According to r²SCAN, a (10-11)-oriented MoSn₂ surface [P6₂22, hexagonal] (terminated by Sn over Sn and MoSn) has an outer atoms move out from slab middle (Sn) of -0.16 Å.
According to r²SCAN with HSE06 band edges, a substitutional Zr impurity at the La site (Zr_La) in La₅Li₅N₁₂Si₄ [P-4b2, tetragonal] (site 2d at 0 0.5 0.5) (remark: further charges may be stable) has a unpaired electrons (charge +1) of 0.00 and a unpaired electrons (charge 0) of 1.